Simulation summary

Crystal, Space group, System, Theory, Remark, Ideal work of separation to form two relaxed surfaces in the most favorable configuration found with r2SCAN [J m-2]
AlN, #186, "mode I cleavage on (01-12), wurtzite structure, with a stepped cut in a cell of 6.21 × 7.96 Å at 67°", HSE06 on r2SCAN geometries, not checked against measurements; may depend on the slab's thickness, 6.16